We ran HSE06 on a boron dopant on a silicon site next to a magnesium dopant on a silicon site in low quartz (silica) (charge -2, spin 1/2, about C1 symmetry, nucleus: O with 1 B at 1.47 Å and 1 Mg at 2.00 Å, with the most spin) and found that its atomic p spin population ρ$_{p}$ (PAW sphere) is 0.704 electrons. We ran HSE06 on an aluminum dopant on a hafnium site next to an oxygen vacancy defect in m-hafnium oxide (charge 0, spin 1/2, on the O site with 3 Hf at a mean 2.08 Å, about C1 symmetry, nucleus: O with 3 Hf at 2.05 to 2.13 Å, 4.51 Å from the atom with the most spin) and found that its atomic p spin population ρ$_{p}$ (PAW sphere) is 0.017 electrons. We ran HSE06 on interstitial fluorine in gallium nitride (charge 0, spin 1/2, about Cs symmetry, nucleus: N with 3 Ga at 1.88 to 1.95 Å and 1 F at 2.14 Å, with the most spin) (remark: this charge is never the stable one) and found that its atomic p spin population ρ$_{p}$ (PAW sphere) is 0.540 electrons. We ran HSE06 on a nitrogen self-interstitial in aluminum nitride (charge +2, spin 1/2, about C1 symmetry, nucleus: N with 1 N at 1.19 Å and 1 Al at 1.93 Å, part of the defect and with the most spin) and found that its atomic p spin population ρ$_{p}$ (PAW sphere) is 0.392 electrons. When a carbon dopant on an oxygen site next to an oxygen vacancy defect in bixbyite indium oxide [Ia$\bar{3}$] (charge +1, spin 1/2, about C1 symmetry, nucleus: O with 4 In at 2.12 to 2.26 Å, 2.92 Å from the atom with the most spin) is calculated with HSE06 (remark: this charge is never the stable one), the atomic p spin population ρ$_{p}$ (PAW sphere) is 0.041 electrons. When As on Al's site in α-Al2O3 [R-3c] (charge -3, spin 1/2, about C1 symmetry, nucleus: O with 4 Al at 1.82 to 2.02 Å, 2.82 Å from the atom with the most spin) is calculated with HSE06 (remark: this charge is never the stable one), the atomic p spin population ρ$_{p}$ (PAW sphere) is 0.020 electrons. When a vacancy of Mg in MgO [Fm-3m] (charge +1, spin 3/2, about C2v symmetry, nucleus: O with 5 Mg at 2.05 to 2.09 Å, 3.03 Å from the atom with the most spin, mean of 2 alike) is calculated with HSE06 (remark: HSE06, which gave the structure, may spread the hole too far), the atomic p spin population ρ$_{p}$ (PAW sphere) is 0.138 electrons. When In on Zn's site next to a vacancy of Zn in wurtzite ZnO [P63mc] (charge +1, spin 1, about Cs symmetry, nucleus: O with 3 Zn at 2.00 to 2.02 Å, with the most spin, mean of 2 alike) is calculated with HSE06, the atomic p spin population ρ$_{p}$ (PAW sphere) is 0.689 electrons. When a nitrogen dopant on an oxygen site next to a gallium vacancy defect in β-gallium oxide (charge -1, spin 1/2, on the Ga site with 4 O at a mean 1.84 Å and the O site with 3 Ga at a mean 1.87 Å, about C1 symmetry, nucleus: O with 3 Ga at 1.89 to 1.94 Å, 2.62 Å from the atom with the most spin) is calculated with HSE06 (remark: this charge is never the stable one), the atomic p spin population ρ$_{p}$ (PAW sphere) is 0.019 electrons. We ran HSE06 on a phosphorus dopant on a silicon site next to interstitial oxygen in beta-silicon nitride [P6$_{3}$/m] (charge 0, spin 1/2, about Cs symmetry, nucleus: N with 2 Si at 1.72 Å, with the most spin) and found that its atomic p spin population ρ$_{p}$ (PAW sphere) is 0.511 electrons. When a nitrogen dopant on a carbon site next to a silicon vacancy defect in 3C-silicon carbide [F$\bar{4}$3m] (3C polytype, charge 0, spin 3/2, about C3v symmetry, nucleus: N with 3 Si at 1.78 Å, part of the defect, 3.45 Å from the atom with the most spin) is calculated with HSE06 (remark: a state with opposed spins is lower; not HSE06's ground state), the atomic p spin population ρ$_{p}$ (PAW sphere) is 0.038 electrons. We ran HSE06 on a vacancy of Ge in rutile GeO2 [P42/mnm] (charge -1, spin 1/2, about Cs symmetry, nucleus: O with 2 Ge at 1.76 to 1.77 Å, 2.24 Å from the atom with the most spin, mean of 2 alike) (remark: the state is in doubt) and found that its atomic p spin population ρ$_{p}$ (PAW sphere) is 0.038 electrons. We ran HSE06 on a tin dopant on an indium site next to a zinc vacancy defect in IGZO [P2/m] (Ga and Zn ordered in rows, charge 0, spin 1/2, on the In site with 6 O at a mean 2.19 Å, about C1 symmetry, nucleus: O with 2 Ga at 1.89 to 1.91 Å and 1 Zn at 2.04 Å, 2.71 Å from the atom with the most spin) (remark: this charge is never the stable one) and found that its atomic p spin population ρ$_{p}$ (PAW sphere) is 0.027 electrons. We ran HSE06 on a zirconium vacancy defect in HZO [Pc] (polar orthorhombic phase, Hf and Zr in alternate (001) planes, charge -1, spin 1/2, about C1 symmetry, nucleus: O with 1 O at 1.32 Å, 1 Zr at 2.29 Å and 1 Hf at 2.38 Å, 1.32 Å from the atom with the most spin) (remark: the state is in doubt) and found that its atomic p spin population ρ$_{p}$ (PAW sphere) is 0.274 electrons. When As on O's site in monoclinic ZrO2 [P21/c] (charge +2, spin 1/2, on the O site with 3 Zr at a mean 2.09 Å, about C1 symmetry, nucleus: O with 3 Zr at 2.04 to 2.15 Å, 2.67 Å from the atom with the most spin) is calculated with HSE06 (remark: this charge is never the stable one), the atomic p spin population ρ$_{p}$ (PAW sphere) is 0.031 electrons. When a boron dopant on a silicon site in zircon-type hafnium silicate (charge +1, spin 1, about C2v symmetry, nucleus: O with 1 B at 1.41 Å and 2 Hf at 2.17 to 2.28 Å, 2.46 Å from the atom with the most spin, mean of 2 alike) is calculated with HSE06 (remark: a lower, rearranged state exists), the atomic p spin population ρ$_{p}$ (PAW sphere) is 0.090 electrons.